At the DFT (r2SCAN) level, rhombohedral Mg6RhIn (R-3m, No. 166) shows a L* of 86, a colour parameter a* of 2, a CIELAB yellow-blue coordinate b* of 1 and a CIELAB chroma C* of 2.

According to DFT (r2SCAN), orthorhombic Ba3Pd2Au3 (Cmcm, No. 63) has a L* of 68, a colour parameter a* of 2, a CIELAB yellow-blue coordinate b* of 0.00 and a CIELAB chroma C* of 2.

According to r²SCAN+rVV10, monoclinic La6As2P3S (C2/m, No. 12) has a L* of 62, a colour parameter a* of 2, a CIELAB yellow-blue coordinate b* of 1 and a CIELAB chroma C* of 2.

At the DFT (r2SCAN) level, cubic HfPtZn2 (F-43m, No. 216) shows a L* of 73, a colour parameter a* of 9, a CIELAB yellow-blue coordinate b* of 6 and a CIELAB chroma C* of 10.

At the r²SCAN+rVV10 level, rhombohedral CaYbAsBr (R3m, No. 160) shows a L* of 55, a colour parameter a* of -2, a CIELAB yellow-blue coordinate b* of -6 and a CIELAB chroma C* of 6.

At the DFT (r2SCAN) level, tetragonal Ni6Ga2N (P4/mmm, No. 123) shows a L* of 75, a colour parameter a* of 0.00, a CIELAB yellow-blue coordinate b* of 5 and a CIELAB chroma C* of 5.

At the DFT (r2SCAN) level, trigonal PtCuZn (P3m1, No. 156) shows a L* of 82, a colour parameter a* of -1, a CIELAB yellow-blue coordinate b* of 5 and a CIELAB chroma C* of 5.

According to DFT (r2SCAN), Nb13Rh3 (Amm2) has a L* of 85, a colour parameter a* of 0.00, a CIELAB yellow-blue coordinate b* of 4 and a CIELAB chroma C* of 4.

At the DFT (r2SCAN) level, MnNi3Zn2 (P4/mmm) shows a L* of 78, a colour parameter a* of 2, a CIELAB yellow-blue coordinate b* of 8 and a CIELAB chroma C* of 8.

According to DFT (r2SCAN), hexagonal LaCo3Ga2 (P6/mmm, No. 191) has a L* of 79, a colour parameter a* of -1, a CIELAB yellow-blue coordinate b* of 6 and a CIELAB chroma C* of 6.

According to DFT (r2SCAN), monoclinic La2PdPt (P21/m, No. 11) has a L* of 72, a colour parameter a* of 4, a CIELAB yellow-blue coordinate b* of 2 and a CIELAB chroma C* of 4.

At the DFT (r2SCAN) level, hexagonal Sc6CoP2 (P-62m, No. 189) shows a L* of 73, a colour parameter a* of -1, a CIELAB yellow-blue coordinate b* of 7 and a CIELAB chroma C* of 7.

According to DFT (r2SCAN), NdB4 (P4/mbm) has a L* of 65, a colour parameter a* of 7, a CIELAB yellow-blue coordinate b* of 1 and a CIELAB chroma C* of 7.

According to DFT (r2SCAN), orthorhombic La3BC3 (Cmcm, No. 63) has a L* of 67, a colour parameter a* of -1, a CIELAB yellow-blue coordinate b* of -3 and a CIELAB chroma C* of 3.

At the DFT (r2SCAN) level, orthorhombic Ca2Au3Sb (Pmm2, No. 25) shows a L* of 70, a colour parameter a* of 7, a CIELAB yellow-blue coordinate b* of -2 and a CIELAB chroma C* of 8.

At the DFT (r2SCAN) level, orthorhombic La3Pd2Cu9 (Immm, No. 71) shows a L* of 77, a colour parameter a* of 3, a CIELAB yellow-blue coordinate b* of 3 and a CIELAB chroma C* of 4.